At the optB86b-vdW level, a 5-layer stack of WSe2 in AbA BaB AcA CaC AcA stacking (stacking written from the bottom layer up, anion sites capitalized) (remark: not checked against measurements) shows a VB edge position relative to E_vac on the upper side of -5.066 eV and a vacuum-aligned CBM (top-side vacuum reference) of -4.008 eV.